Q: What does MACE-MPA-0 (machine-learned potential) give for orthorhombic Ga₃Co₄Fe in #47?
A: The G_H is 84.95 GPa, the VRH-averaged elastic modulus E is 220.6 GPa, the polycrystalline Poisson's ratio ν (Hill average) is 0.298, the longitudinal wave velocity of the polycrystalline aggregate is 5.824 km/s, the isotropic aggregate V_S is 3.122 km/s and the elastic Debye temperature θ_D is 454.4 K.

Q: What does HSE06 give for monoclinic ordered Sr₀.₇₅Ca₀.₂₅ZnO₂ in #6?
A: The calculated energy gap is 3.8 eV.